{"formula": "freestanding (10-10)-oriented film of wurtzite AlN (P63mc, 6 cation layers thick)", "case": "p(3×2), clean surfaces, 1 Ga on Al sites per 92 Å², dopants in the central layers", "xc": "LDA on r2SCAN+rVV10 geometries", "remark": "not checked against measurements", "solution energy (taking up wurtzite GaN and giving off wurtzite AlN) [eV per Ga]": 0.025, "absolute change in vacuum-level offset upon doping [eV]": 0.00}
{"formula": "a free-standing (001) film of 6 cation layers cut from polar orthorhombic (Pca21) Hf0.5Zr0.5O2", "case": "polar axis c, Hf and Zr in alternate planes, 1×2 cell, with 2 × (OH⁻ added on the positive face and H⁺ added on the negative face), doped with 2 Ga for Hf and 1 O vacancy per 53 Å² cell, dopants in the outermost cation layer at the polarization's positive face", "xc": "PBEsol on r2SCAN+rVV10 geometries", "remark": "not checked against measurements", "E_sol per Ga (β-Ga2O3 → monoclinic HfO2) [eV per Ga]": 0.073}
{"formula": "freestanding ZrO2 membrane with (001) faces and 6 cation layers, derived from the monoclinic P21/c polymorph", "case": "2×1 cell, bare faces, 2 gallium in place of zirconium and 1 oxygen vacancy per 54 Å² cell, dopants in the first cation layer from the surface", "xc": "r2SCAN on r2SCAN+rVV10 geometries", "remark": "not checked against measurements", "E_sol per Ga (β-Ga2O3 → monoclinic ZrO2) [eV per Ga]": 0.000, "ΔE_vac(doped) − ΔE_vac(undoped) with ΔE_vac taken as dopant-side face minus far face [eV]": -0.03}